Formula & Space group & Case & Method & Remark & Result \\
\hline
Cu₂ZnGeTe₄ & I4̄, #82 & Au_Zn defect, site fraction 1/5 & PBEsol & doubtful & substitution energy E_sub 0.77 eV \\
TlNaF₂ & R3̄m, #166 & - & HSE03 & - & calculated widest band gap in the vicinity of the Fermi level 3.174 eV; calculated E_LUMO − E_HOMO 3.174 eV \\